{"compound": "Hf10Ga6C", "space_group": "P-31m, #162", "system": "neutral gallium self-interstitial, simulation box of 34 atoms", "method": "MS-B86bl", "mean density of states in a window of roughly ±0.4 eV centred on E_F [states/eV per atom]": 0.688}
{"compound": "C38-type manganese aluminum germanide", "method": "r2SCAN+rVV10", "mean density of states in a window of roughly ±0.4 eV centred on E_F [states/eV per atom]": 0.335, "DOS spin polarization near E_F [%]": 33.66, "maximum local spin moment [Bohr magnetons]": 2.581, "experimental value": "ordered moment = 1.7 μB (Cu2Sb type, for Mn, M(I) site)"}
{"compound": "HfZr2Pd", "space_group": "P4/mmm, #123", "system": "neutral hafnium self-interstitial, simulation box of 32 atoms", "method": "HISS", "mean density of states in a window of roughly ±0.4 eV centred on E_F [states/eV per atom]": 0.730}
{"compound": "Pt5NiGeSi2", "space_group": "C2, #5", "system": "neutral platinum-on-germanium antisite defect, simulation box of 36 atoms", "method": "DFT-LDA", "mean density of states in a window of roughly ±0.4 eV centred on E_F [states/eV per atom]": 0.368}
{"compound": "MgCo", "space_group": "Fd-3m", "system": "neutral Co interstitial, 24-atom cell", "method": "DFT (PBEsol)", "mean density of states in a window of roughly ±0.4 eV centred on E_F [states/eV per atom]": 0.991, "DOS spin polarization near E_F [%]": -43.46, "total magnetic moment per cell [Bohr magnetons]": 13.51, "maximum local spin moment [Bohr magnetons]": 1.497}
{"compound": "TaNbMoMn", "space_group": "F-43m", "system": "neutral Mn-on-Mo antisite, 32-atom cell", "method": "r2SCAN meta-GGA", "mean density of states in a window of roughly ±0.4 eV centred on E_F [states/eV per atom]": 0.666}
{"compound": "Zr6FeSi2", "space_group": "P31m, #157", "system": "neutral iron-on-silicon antisite defect, simulation box of 27 atoms", "method": "DFT (PBEsol)", "mean density of states in a window of roughly ±0.4 eV centred on E_F [states/eV per atom]": 1.048}
{"compound": "TaW2MoAs6", "space_group": "Cm", "system": "neutral W vacancy (6-fold site), 30-atom cell", "method": "rev-vdW-DF2", "mean density of states in a window of roughly ±0.4 eV centred on E_F [states/eV per atom]": 0.423}
{"compound": "Au9Ga2Bi", "space_group": "P6/mmm", "system": "Si substituting for Ga, 1 in 6", "method": "vdW-DF3-opt2", "mean density of states in a window of roughly ±0.4 eV centred on E_F [states/eV per atom]": 0.311}
{"compound": "Ge6Si5C3", "space_group": "Cm", "system": "N substituting for C (next to 4 Ge), 1 in 6", "method": "DFT (PBEsol)", "mean density of states in a window of roughly ±0.4 eV centred on E_F [states/eV per atom]": 0.123}
{"compound": "Mg3La3PdAu2", "space_group": "P31m", "system": "Y substituting for La, 1 in 9", "method": "r2SCAN meta-GGA", "mean density of states in a window of roughly ±0.4 eV centred on E_F [states/eV per atom]": 0.793}
{"compound": "Ba2Au4In3Sb", "space_group": "C222, #21", "system": "lead atom occupying an indium lattice site (5-fold site), site fraction 1/9", "method": "r2SCAN+rVV10", "mean density of states in a window of roughly ±0.4 eV centred on E_F [states/eV per atom]": 0.498}